First-principles data

[HSE06] CoNaNi2O6 in C2/m: calculated smallest direct gap = 3.105 eV
[PET-MAD-S 1.6 (machine-learned potential)] Ca8CdInZn6 in Cmmm: bulk modulus = 36 GPa
[r2SCAN] AgPt4Zn5 in P4/mmm, (1 0 1) surface plane, film 8.4 angstroms in thickness: work function = 4.43 eV
[HISS] Cl3FRb2V in Immm, (1 0 0) surface plane, film 10.5 angstroms in thickness (remark: not the ground state): net moment = 0.43 μB per atom